| Crystal | System | Functional | Remark | lg(k/s⁻¹) for the reaction starting from the adsorbed state, 250 °C |
|---|---|---|---|---|
| amorphous SiO<sub>2</sub> with 4.1 OH/nm² | reaction O-[C3H9Si]* + Ru(EtCp)2 → O-Ru(EtCp)* + [C3H9Si]EtCp (Ru(EtCp)2 = bis(ethylcyclopentadienyl)ruthenium) at a full inhibitor layer of (dimethylamino)trimethylsilane (bound by SiMe3(NMe2) + H* → SiC3H9* + C2H7N; 2.8 per nm²), less one molecule per cell,, cell footprint 1.45 nm², gas pressure set to 10 Pa | transition-state theory on optB88-vdW//r2SCAN+rVV10 | not checked against measurements; a higher saddle may lie on the way; from a constrained structure, not a true saddle; one patch of a glass that a learned potential made; the slab has a lower form; with estimated vibrations | -26.6 |
| amorphous HfO<sub>2</sub> with 6.7 OH/nm² | reaction O-H* + Hf(MeCp)2Me(OMe) → O-Hf(MeCp)2(OMe)* + CH4 (Hf(MeCp)2Me(OMe) = methoxo(methyl)bis(methylcyclopentadienyl)hafnium) at a full inhibitor layer of acetylacetone (enol) (bound by Hacac + OH* → C5H7O2* + H2O; 3.3 per nm²), cell footprint 1.19 nm², gas pressure set to 10 Pa | transition-state theory on HSE06-D3(BJ)//r2SCAN+rVV10 | not checked against measurements; a higher saddle may lie on the way; a spectator ligand has slipped on or left its metal; a surface atom is drawn up, over an unknown barrier; an unconfirmed saddle; one patch of a glass that a learned potential made; with estimated vibrations | -16.3 |
| bare W(110) | reaction [S]* + Hf(NMe2)4 → NMe2* + [S]Hf(NMe2)3* (Hf(NMe2)4 = tetrakis(dimethylamido)hafnium) at a full inhibitor layer of butanethiol (bound by BuSH → C4H9* + S* + ½ H2; 2.7 per nm²), 1.48 nm² cell, gas at 10 Pa | transition-state theory on optB88-vdW//r2SCAN+rVV10 | not checked against measurements; from a constrained structure, not a true saddle; with estimated vibrations | 0.7 |
| (0001) surface of β-Si<sub>3</sub>N<sub>4</sub> with 6.0 OH and 6.0 NH groups per square nanometre | reaction Hacac → acac* + H* (by O-H scission, opening one of the surface's Si-N bonds; Hacac = acetylacetone (enol)), cell footprint 1.50 nm², gas pressure set to 10 Pa | transition-state theory on HSE06-D3(BJ)//r2SCAN+rVV10 | r2SCAN+rVV10 missed its lab check on sticking probabilities; the slab has a lower form; with estimated vibrations | -8.8 |